DFT results

compound & case & method & remark & result \\
\hline
clean copper (111) surface & reaction [C2H4S2]H* + HfCl4 → [C2H4S2]HfCl3* + HCl at a full inhibitor layer of 1,2-ethanedithiol (bound by ethanedithiol → C2H5S2* + ½ H2; 6.1 per nm²), 1.48 nm² supercell & r2SCAN+rVV10 & an unconfirmed saddle & reacting H-Cl distance at the transition state 1.36 Å; reacting Hf-S distance at the transition state 2.52 Å; reacting S-H distance at the transition state 1.99 Å; reacting Hf-Cl distance at the transition state 3.09 Å \\
bare TaN(100), cubic phase, distorted & reaction SiMe2(NMe2)2 → C6H17N2Si* + H* (by C-H scission, with the H going to the surface's N; SiMe2(NMe2)2 = bis(dimethylamino)dimethylsilane), supercell area 1.54 nm², p_gas = 10 Pa & transition-state theory on optB88-vdW//r2SCAN+rVV10 & r2SCAN+rVV10 missed its lab check on sticking probabilities; a structure isn't fully relaxed; its electronic state is in doubt; the ideal slab's distortion is peculiar to this cell; with estimated vibrations & log10 of the rate constant of the reaction from the adsorbed state in s⁻¹ (250 °C) 5.0 \\
disordered RuO2 layer on an Ru(0001) substrate, with 3.8 OH per nm² as a model of ruthenium's native oxide, versus an amorphous SiO2 surface with 4.1 OH per nm² & initial uptake of tetrakis(ethylmethylamido)hafnium with no inhibitor, precursor pressure of 10 Pa & transition-state theory on r2SCAN+rVV10 (no better than guessing on published processes) & this method missed its lab check on sticking probabilities; first steps on ideal surfaces, not a film's selectivity; one patch of a glass that a learned potential made; the slab has a lower form; this approach missed its lab check on selectivity; uptake on SiO2 may be too high; uptake on oxidised Ru may be too high & log10 of the uptake rate on oxidised Ru over that on SiO2 (150 °C) 0.0; log10 of the uptake rate on oxidised Ru over that on SiO2 (250 °C) 0.0; log10 of the uptake rate on oxidised Ru over that on SiO2 (350 °C) 0.0 \\
O-precovered Ru(0001) (θ = 0.25 ML, hcp hollows, 2×2 structure) & MoCl5 adsorbed on a full inhibitor layer of (dimethylamino)trimethylsilane (bound by SiMe3(NMe2) → SiC3H9* + C2H6N*; 1.1 per nm²), less one molecule per cell,, supercell area 1.76 nm², p_gas = 10 Pa & transition-state theory on optB88-vdW//r2SCAN+rVV10 & not checked against measurements; with estimated vibrations & log10 of the equilibrium fractional coverage by the intact molecule, ignoring reactions (400 °C) 0.0 \\
clean molybdenum (110) surface & reaction [C5H13O2Si]* + Ru(tmm)(CO)3 → [C5H13O2Si]Ru(tmm)(CO)2* + CO (Ru(tmm)(CO)3 = tricarbonyl(trimethylenemethane)ruthenium) at a full inhibitor layer of trimethoxy(propyl)silane (bound by Si(nPr)(OMe)3 → SiC5H13O2* + CH2O* + ½ H2; 2.0 per nm²), supercell area 1.54 nm², p_gas = 10 Pa & transition-state theory on optB88-vdW//r2SCAN+rVV10 & not checked against measurements; from a constrained structure, not a true saddle; with estimated vibrations & log10 of the rate constant of the reaction from the adsorbed state in s⁻¹ (250 °C) -7.8 \\
amorphous Ta2O5 surface with 4.7 OH per nm², after ligand-exchange chemisorption O-H* + Ru(dmpd)2 → O-Ru(dmpd)* + Hdmpd & reaction Ru(dmpd)* + H2 → RuH* + Hdmpd, supercell area 1.27 nm², p_gas = 10 Pa & transition-state theory on HSE06-D3(BJ)//r2SCAN+rVV10 & not checked against measurements; one patch of a glass that a learned potential made; the precursor's own reaction is doubtful; the reference surface relaxed to a lower form; the slab has a lower form & Arrhenius activation energy of desorption of the gaseous product (250 °C) 3.17 eV; log10 of the rate constant of desorption of the gaseous product in s⁻¹ (250 °C) -10.3 \\
pristine TiN(100) & reaction ZrCl4 → ZrCl3* + Cl* at a full inhibitor layer of butanethiol (bound by BuSH → C4H9S* + ½ H2; 5.6 per nm²), supercell area 1.78 nm², p_gas = 10 Pa & transition-state theory on r2SCAN+rVV10 & not checked against measurements; from a constrained structure, not a true saddle; other bonds change too; the inhibitors move aside, over an unknown barrier; the reference layer relaxed to a lower form; the top is only an upper limit; the top may be a constrained point on the way into the layer; with estimated vibrations & log10 of the prefactor of the reaction from the adsorbed state in s⁻¹ (250 °C) 11.6; log10 of the rate constant of the reaction from the adsorbed state in s⁻¹ (250 °C) -16.2 \\
amorphous HfO2 with 6.7 F per nm² & MoCl5 adsorbed on a full inhibitor layer of (dimethylamino)trimethylsilane (bound by SiMe3(NMe2) + F* → C2H6N* + SiC3H9F; 2.5 per nm²), 1.19 nm² cell & transition-state theory on HSE06-D3(BJ)//r2SCAN+rVV10 & not checked against measurements; one patch of a glass that a learned potential made; the slab has a lower form; with estimated vibrations & Arrhenius activation energy of molecular desorption (400 °C) 1.07 eV; log10 of the rate constant of molecular desorption in s⁻¹ (250 °C) 6.2; log10 of the rate constant of molecular desorption in s⁻¹ (400 °C) 8.5; log10 of the rate constant of molecular desorption in s⁻¹ (550 °C) 9.9 \\
methylated amorphous SiO2 with 2.8 Si-CH3/nm² and 1.4 OH/nm² (model of SiOCH) & reaction Ru(tmm)(CO)3 → Ru(tmm)(CO)2* + CO (Ru(tmm)(CO)3 = tricarbonyl(trimethylenemethane)ruthenium) at a full inhibitor layer of 1,3-diisopropylimidazol-2-ylidene (bound by IiPr + H* → C9H17N2*; 0.7 per nm²), supercell area 1.45 nm², p_gas = 10 Pa & transition-state theory on ωB97M-V//r2SCAN+rVV10 & not checked against measurements; from a constrained structure, not a true saddle; one patch of a glass that a learned potential made; the slab may have a lower form; with estimated vibrations & log10 of the rate constant of the reaction from the adsorbed state in s⁻¹ (250 °C) -11.7 \\
amorphous Si3N4 with 4.3 NH2 and 4.3 NH per nm² & reaction C4H7O2* + H2O → nPrCOOH + OH* at a full inhibitor layer of butanoic acid (bound by nPrCOOH + NH2* → C4H7O2* + NH3; 4.3 per nm²), 1.16 nm² cell & HSE06-D3(BJ)//r2SCAN+rVV10 & r2SCAN+rVV10 missed its lab check on layers' densities and losses; its edge-sharing tetrahedra may be unusually reactive; one patch of a glass that a learned potential made; the slab has a lower form & reaction energy (from the separated reactants to the adsorbed products) -0.47 eV; reaction energy (from the separated reactants to the separated products) 0.10 eV; desorption energy of the gaseous product 0.58 eV \\
bare Ir(111) & reaction Ru(EtCp)2 → C14H17Ru* + H* (by C-H scission; Ru(EtCp)2 = bis(ethylcyclopentadienyl)ruthenium), 1.02 nm² cell & r2SCAN+rVV10 & crowded by its periodic images & C-H distance at the transition state (a bond that the reaction breaks) 1.46 Å; lower bound on the transition state's imaginary frequency 739 cm-1; zero-point correction to the transition-state energy (relative to the separated reactants) -0.27 eV \\
disordered RuO2 layer on Ru(0001), with 3.8 OH per nm² (a model of ruthenium's native oxide) & reaction C3H9OSi* + H* → C3H10OSi at a full inhibitor layer of (dimethylamino)trimethylsilane (bound by SiMe3(NMe2) + H* → SiC3H9* + C2H7N; 2.5 per nm²), 1.57 nm² cell & r2SCAN+rVV10 & this method missed its lab check on layers' densities and losses; one patch of a glass that a learned potential made & reaction energy (to the separated products) 2.06 eV \\
amorphous MoO3 with 4.1 OH/nm² (model of the native oxide on Mo) & reaction Ru(EtCp)2 → C14H17Ru* + H* (by C-H scission; Ru(EtCp)2 = bis(ethylcyclopentadienyl)ruthenium) at a full inhibitor layer of bis(dimethylamino)dimethylsilane (bound by SiMe2(NMe2)2 + H* → SiC4H12N* + C2H7N; 2.0 per nm²), 1.46 nm² supercell & HSE06-D3(BJ)//r2SCAN+rVV10 & not checked against measurements; a structure isn't fully relaxed; from a constrained structure, not a true saddle; its electronic state is in doubt; one patch of a glass that a learned potential made & transition-state energy (relative to the separated reactants) 1.30 eV; activation barrier (from the adsorbed state) 2.11 eV; shift of the transition-state energy by the inhibitor (inhibited less uninhibited surface, each at its best site) 1.31 eV \\
bare W(110) & reaction Hf(NMe2)4 → Hf(NMe2)3* + NMe2* (Hf(NMe2)4 = tetrakis(dimethylamido)hafnium) at a full inhibitor layer of 1-octanethiol (bound by OctSH → C8H17S* + ½ H2; 6.1 per nm²), less one molecule per cell,, 1.48 nm² cell, gas at 10 Pa & transition-state theory on r2SCAN+rVV10 & not checked against measurements; from a constrained structure, not a true saddle; the final products' energy is unknown; the inhibitors move aside, over an unknown barrier; with estimated vibrations & log10 of the net rate per site in s⁻¹, ignoring competing reactions (150 °C) -81.8; log10 of the net rate per site in s⁻¹, ignoring competing reactions (250 °C) -67.5; log10 of the net rate per site in s⁻¹, ignoring competing reactions (350 °C) -57.8 \\
wurtzite CoO(0001) with 5.7 bridging OH per nm² (a model of cobalt's native oxide) & reaction [C4H9O3P]* + Ru(tmm)(CO)3 → [C4H9O3P]Ru(tmm)(CO)2* + CO (Ru(tmm)(CO)3 = tricarbonyl(trimethylenemethane)ruthenium) at a full inhibitor layer of butylphosphonic acid (bound by BuPO3H2 → PC4H10O3* + H*; 2.8 per nm²), less one molecule per cell,, 1.40 nm² cell, gas at 10 Pa & transition-state theory on r2SCAN+rVV10 & not checked against measurements; an unconfirmed saddle; with estimated vibrations & log10 of the net rate per site in s⁻¹, ignoring competing reactions (150 °C) -13.8; log10 of the net rate per site in s⁻¹, ignoring competing reactions (250 °C) -11.2; log10 of the net rate per site in s⁻¹, ignoring competing reactions (350 °C) -9.5 \\
Si(110) slab with one H adsorbed on each Si atom of the top layer & reaction MoCl5 → MoCl5* (in which the surface's Si-Si bond parts), supercell area 1.25 nm², p_gas = 10 Pa & transition-state theory on rev-vdW-DF2//r2SCAN+rVV10 & this method missed its lab check on sticking probabilities; with estimated vibrations & log10 of the rate constant of the reaction from the adsorbed state in s⁻¹ (250 °C) 5.6 \\